Simulation summary

When Hf3ZrO8 [P-4m2] (+3% biaxial strain in the (110) plane, other dimensions held) is calculated with DFT-PBE (remark: doubtful), the hole effective mass m_h* harmonically averaged over directions is 1.594 m0.

When 33R-silicon carbide (+3% uniaxial strain along [11-20]) is calculated with DFT-PBEsol, the hole effective mass m_h* harmonically averaged over directions is 0.691 m0, the E_strain is 12.69 meV per atom and the uniaxial stress (+ tensile, − compressive) is 12.89 GPa. Measurements on unstrained SiC (6H, P63mc) find a hole mass of 1 m_e.

When SiWO5 [Pm] is calculated with DFT-PBEsol (remark: doubtful), the hole effective mass m_h* harmonically averaged over directions is 3.436 m0.

We ran DFT-PBEsol on Zr₂GeSiO₈ [P4̄m2] (remark: doubtful) and found that its hole effective mass m_h* harmonically averaged over directions is 2.829 m0.